With DFT-PBE, we obtain for a neutral Va<sub>In</sub> center in Ga<sub>2</sub>AlInO<sub>6</sub> in No. 146 (simulation box of 40 atoms) a mean outward displacement of first-shell atoms from the defect site of 0.103 Å and a maximum host-atom displacement Δr<sub>max</sub> of 0.370 Å.
Calculations on a neutral Va<sub>Ta</sub> center in LiGeTaO<sub>5</sub> in No. 15 (simulation box of 32 atoms) with DFT-PBEsol yield a mean outward displacement of first-shell atoms from the defect site of 0.116 Å and a maximum host-atom displacement Δr<sub>max</sub> of 0.538 Å.